Computed values

Ga3AlO6 in Cm, Pb substituting for Ga (site 2 of 3), 1 in 9 / r²SCAN (remark: doubtful: it includes the strain energy of another functional's geometry) / substitution energy: 4.7 eV
ordered Hf$_{0.5}$Ti$_{0.5}$Si$_2$ in Amm2 / WC / density of states within about 0.2 eV of the Fermi level: 0.239 states/eV per atom